DFT results

At the PBEsol (partly with r2SCAN force constants) + T-matrix level, zinc substituting for silicon (Zn_{Si}) in 3C-silicon carbide (F-43m) (defect charge of -2) (remark: not checked against measurements; the defect's scattering is probably a little low; a weak resonance can come from the cell's size) shows a frequency of resonant phonon scattering of 5.1 THz.